DFT results

According to r2SCAN+rVV10 on r2SCAN geometries, one impact of a neutral 50 eV Ar atom on α-quartz SiO₂(0001) bearing 9.7 nm⁻² geminal silanols, OH-to-Cl exchanged at 6.3 nm⁻² (0° incidence, aim 0.1 Å from the highest Si atom, line of flight 1.97 Å from Cl at +2.7 Å and 1.32 Å from H at +1.7 Å relative to the top, T_slab = 0 K) (remark: not checked against measurements; a longer run might end differently; one trajectory, not a mean) has a permanent energy change of the relaxed substrate and any sputtered or scattered species at rest, referenced to the unbombarded substrate and free projectile of 3.58 eV.
At the rev-vdW-DF2//r2SCAN+rVV10 level, the etch step *Al + *NH2 + HBr(g) → *Al-Br + NH3(g) (HBr turning NH2 into NH3; once the site has reacted with 1 HBr) on (10-10) surface of AlN with one OH bonded to each outermost aluminum atom and one H to each outermost nitrogen atom (simulation box with 0.93 nm² in-plane area) (remark: not checked against measurements; the surface is metastable, as it has a lower form) shows an E_rxn (non-interacting products minus non-interacting reactants) of 0.30 eV.